Calculated properties

Compound, Space group, Theory, Remark, Formation energy referenced to the Fd-3m phases of La2Zr2O7 and Lu2Zr2O7 [meV per atom]
LaLu3Zr4O14, R-3m, GGA-PBE, doubtful: it includes the strain energy of another functional's geometry, 7.883